Bi₂Se₂Te (R3m), sheet, 1-layer-thick film / rVV10 / orientationally averaged effective hole mass (harmonic average) 0.471 mₑ